DFT results

| formula | symmetry | method | net magnetization [μB/atom] |
|---|---|---|---|
| HgTa₂O₆ | Cmc2₁ | DFT-PBE | 0.00 |
| ZrMoB₂ | Pmc2₁ | DFT-r2SCAN | 0.00 |